NaAl(SO$_4$)$_2$ (C2/m, no. 12); r²SCAN; distance to the next valence band: 0.27 eV
CH$_6$N$_2$ (P2$_1$/c, no. 14); r²SCAN+rVV10; distance to the next valence band: 0.00 eV
C17H14N2O (P-1); r²SCAN+rVV10; distance to the next valence band: 0.00 eV
TlAg$_2$ICl$_2$ (P2$_1$/m, no. 11); r²SCAN+rVV10; distance to the next valence band: 0.03 eV
SrNb$_2$O$_3$(PO$_4$)$_2$ (R$\bar{3}$m, no. 166); r²SCAN; distance to the next valence band: 0.00 eV
TlSrYCl6 (P-31c); r²SCAN+rVV10; distance to the next valence band: 0.33 eV
Zn$_2$SiF$_8$ (C2/m, no. 12); r²SCAN; distance to the next valence band: 0.00 eV
C$_5$H$_4$BrClCuN (P2$_1$/c, no. 14); r²SCAN+rVV10; distance to the next valence band: 0.00 eV